Calculated properties

Task: estimate the GFN1-xTB (tight binding) result for Ga substituting for Ge in Si7Ge in R3 (1 in 4).
Answer: average DOS within approximately ±0.4 eV of the Fermi level 0.271 states/eV per atom